Computed values

Mo2As3 (space group C2/m), -1% uniaxial strain along [001] / PBEsol+DMFT / largest long-lived d-shell local moment in the paramagnetic state: 0.120 μB / maximum instantaneous local moment of a d shell: 1.759 μB / QP mass enhancement: 1.099
ScAgSe2 (space group P-3m1), +0.75% biaxial strain in the (10-10) plane / AM05 / mh* (harmonic average over directions): 0.258 m₀ / strain energy: 0.807 meV atom⁻¹ / avg. in-plane stress (+ = tension): 0.815 GPa
Rh6Pt (space group No. 12) / OFR2 (remark: doubtful: it includes the strain energy of another functional's geometry) / formation energy from the elements: -0.01 eV atom⁻¹
Zn4O3Te (space group No. 121) / DFT-PBEsol / calculated density: 6.143 g/cm^3 / mean nearest-neighbor separation: 2.076 Å / unit-cell edge length a: 5.055 Å / unit-cell parameter c: 9.247 Å / ⟨dNN⟩ (Te site, 4-fold coordination): 2.522 Å
Sr2Pd3CdBi4 (space group No. 115) / optB86b-vdW (remark: doubtful) / near-Fermi-level density of states (DOS, window half-width ≈ 0.2 eV): 0.325 states/eV per atom
Ag2PtI3Br (space group No. 38), with the lattice vectors of K2PtI3Br / DFT (r2SCAN) (remark: without LO-TO splitting) / highest optical phonon frequency at Γ: 227 cm^-1
In6WO12 (space group No. 148), with the lattice vectors of Tl6WO12 / DFT (r2SCAN) / mean nearest-neighbor separation: 2.069 Å / ⟨dNN⟩ (In site, 6-fold coordination): 2.273 Å
VTa2Si2 (space group No. 127) / DFT (LDA) / near-Fermi-level density of states (DOS, window half-width ≈ 0.2 eV): 0.735 states/eV per atom